Calculated properties

When Cr2S2IBr in Pmm2 (at a temperature of 600 K) is calculated with r2SCAN+rVV10, the median group velocity of heat-carrying phonons along the direction of highest thermal conductivity is 2.0 km/s and the κ-weighted median phonon lifetime for transport along the most conductive direction is 7.3 ps.

When AuCrSe4 in P2/m (at a temperature of 300 K) is calculated with DFT (r2SCAN), the median group velocity of heat-carrying phonons along the direction of highest thermal conductivity is 1.7 km/s and the κ-weighted median phonon lifetime for transport along the most conductive direction is 32 ps.

When CsYSe4 in P4/nbm (at a temperature of 300 K) is calculated with r2SCAN+rVV10, the median phonon group velocity (heat-carrying modes, minimum-κ direction) is 1.5 km/s and the median τ_ph (heat carriers, lowest-κ direction) is 18 ps.

When SrRhRuO6 in P312 (at a temperature of 300 K) is calculated with DFT (r2SCAN), the median phonon group velocity (heat-carrying modes, minimum-κ direction) is 1.7 km/s and the median τ_ph (heat carriers, lowest-κ direction) is 9.6 ps.